Simulation summary

[r²SCAN] Ir_i in amorphous Sc2O3, charge 0, mean over cells (remark: not checked against measurements; a learned potential made the glass): barrier to migrate 10 Å from its lowest site = 2.14 eV
[r²SCAN+rVV10] reconstructed α-cristobalite SiO2(101) bearing NH2, after adsorption of 3.7 HF/nm², 1.63 nm² cell (remark: the surface is metastable, as it has a lower form): mean Bader charge (added F bonded to 1 Si) = -0.87 e, mean F-Si bond length (added F bonded to 1 Si) = 1.616 Å